First-principles data

At the DFT (r2SCAN) level, orthorhombic IrLa$_5$Ge$_2$ in Pnma shows an average Bader volume of La of 25.6 Å³, an average Bader volume of Ir of 34.2 Å³ and an average Bader volume of Ge of 36.0 Å³.
At the DFT (r2SCAN) level, TaZn3 in Pm-3m shows an average Bader volume of Ta of 15.9 Å³ and an average Bader volume of Zn of 14.3 Å³.
According to DFT (r2SCAN), orthorhombic MnLi$_5$N$_4$ in Pmmn has an average Bader volume of Li of 3.1 Å³, an average Bader volume of Mn of 7.8 Å³ and an average Bader volume of N of 18.6 Å³.
At the DFT (r2SCAN) level, tetragonal SnInPt$_2$Ba in P4/nmm shows an average Bader volume of Ba of 25.7 Å³, an average Bader volume of Pt of 27.4 Å³, an average Bader volume of In of 19.7 Å³ and an average Bader volume of Sn of 21.9 Å³.